DFT results

[r²SCAN] AgLaPdPtAl2 in P2/c, SL with (m, n) = (2, 2): average distance between Pt and its 10 nearest neighbours = 2.872 angstrom, average distance between Pd and its 10 nearest neighbours = 2.887 angstrom